As dangling bond (back-bonded to two Ga and one Al) near the Al$_2$O$_3$/As-terminated GaAs(001) interface, 1.0 Å into the GaAs from interface 2, the lower As-terminated (001) face of GaAs against Al2O3, total charge 0, reaction: As-H → bare As + H on a nearby anion by HISS (remark: one path at one site in one model; not checked against measurements) → energy of the initial state relative to the neutral passivated site alone 0.01 eV, energy of the transition state relative to the neutral passivated site alone 2.06 eV, energy of the final state relative to the neutral passivated site alone 1.38 eV